Simulation summary

DD-RSH-CAM with spin-orbit coupling gives tetragonal SeZn [#129] a calculated smallest vertical gap relative to the band gap E_g, both from DD-RSH-CAM of 0.00 eV.
DD-RSH-CAM predicts that trigonal H2Mg7O8 [#164] has a calculated smallest vertical gap relative to the band gap E_g, both from DD-RSH-CAM of 0.00 eV.
DD-RSH-CAM gives chloromagnesite (Cl2Mg) a calculated smallest vertical gap relative to the band gap E_g, both from DD-RSH-CAM of 0.07 eV.
DD-RSH-CAM with spin-orbit coupling gives rhombohedral BiCl6Na [#148] a calculated smallest vertical gap relative to the band gap E_g, both from DD-RSH-CAM of 0.00 eV.
DD-RSH-CAM with spin-orbit coupling gives CdI2-type MgI2 [P-3m1] a calculated smallest vertical gap relative to the band gap E_g, both from DD-RSH-CAM of 0.34 eV.
DD-RSH-CAM with spin-orbit coupling gives rhombohedral CaN2Sn [#166] a calculated smallest vertical gap relative to the band gap E_g, both from DD-RSH-CAM of 0.09 eV.
DD-RSH-CAM with spin-orbit coupling gives Pb2ZnTeO6 [R-3] a calculated smallest vertical gap relative to the band gap E_g, both from DD-RSH-CAM of 0.92 eV.
DD-RSH-CAM with spin-orbit coupling gives rhombohedral IKO3 a calculated smallest vertical gap relative to the band gap E_g, both from DD-RSH-CAM of 0.00 eV.
DD-RSH-CAM with spin-orbit coupling predicts that rock-salt CaTe [Fm-3m] has a calculated smallest vertical gap relative to the band gap E_g, both from DD-RSH-CAM of 1.30 eV.
DD-RSH-CAM with spin-orbit coupling gives monoclinic BiCl6Tl [#12] a calculated smallest vertical gap relative to the band gap E_g, both from DD-RSH-CAM of 0.46 eV.
DD-RSH-CAM with spin-orbit coupling predicts that orthorhombic Be2S3Zn [#44] has a calculated smallest vertical gap relative to the band gap E_g, both from DD-RSH-CAM of 0.15 eV.